Simulation summary

Compound; Functional; Remark; Singlet TS enthalpy relative to isolated reactants (T = 298 K) [kJ/mol]
the gas-phase ligand exchange MoF6 + GeH4 → MoHF5 + GeH3F; PBE0-D3(BJ)//ωB97X-D3(BJ); not checked against measurements; 110.9